Compound; Case; Method; Remark; Reaction energy from total electronic energies [eV]; Reaction Gibbs energy at 200 °C with all gaseous species at partial pressures of 1 bar [eV]; Reaction Gibbs energy at 300 °C with all gaseous species at partial pressures of 1 bar [eV]; Reaction Gibbs energy at 400 °C with all gaseous species at partial pressures of 1 bar [eV]
reaction Ni(dmap)2(g) + 4 SiH2I2(g) → NiSi2(s) + 2 CH3N(CH3)CH2C(CH3)O(g) + 2 SiI4(g) + 5 H2(g); dmap: 1-dimethylamino-2-propoxide; optB88-vdW//rev-vdW-DF2; this method missed its lab check, putting depositions too far uphill; 0.00; -2.95; -3.47; -4.00